First-principles data

a-InGaZnO4 at a low density of 5.24 g/cm³, O atom (bonded to 1 In, 1 Ga and 1 Zn at 1.79 to 2.15 Å), defect-free, melt-quenched sample 6 by HSE06 on r2SCAN geometries (remark: such values missed their lab check; a learned potential made the glass) => ¹⁷O QCC (C_Q) 4.14 MHz